* NiAs-type CuSn: DFT (r2SCAN) formation energy 0.01 eV atom⁻¹
* PtAlSi (Cmce, orthorhombic): DFT (r2SCAN) formation energy -0.72 eV atom⁻¹
* Ti6Nb2N8Te (Cmmm, orthorhombic), NSP calculation: DFT (r2SCAN) formation energy -1.57 eV atom⁻¹
* Pt4AgAu (P3m1): DFT (r2SCAN) formation energy 0.00 eV atom⁻¹
* scheelite-type barium tungsten oxide: r2SCANh formation energy -2.86 eV atom⁻¹; vs experiment: formation enthalpy -1703 kJ/mol (298 K)
* (CH4)2(S6) (P-3): r2SCAN+rVV10 formation energy -0.14 eV atom⁻¹
* CsHf2GeTe2 (P6_3/mmc, hexagonal): r2SCAN+rVV10 formation energy -0.99 eV atom⁻¹
* Mg2HfSn2Se8 (C2/m, monoclinic): r2SCAN+rVV10 formation energy -0.98 eV atom⁻¹
* SrSc2AsS2 (P-3m1, trigonal): DFT (r2SCAN) formation energy -2.03 eV atom⁻¹
* CaCdBe2F8 (I-4m2): DFT (r2SCAN) formation energy -3.46 eV atom⁻¹
* RbErO2 (R-3m, rhombohedral): DFT (r2SCAN) formation energy -3.01 eV atom⁻¹
* TlAuTe2 (Cmcm): hybrid DFT (HSE06) formation energy -0.17 eV atom⁻¹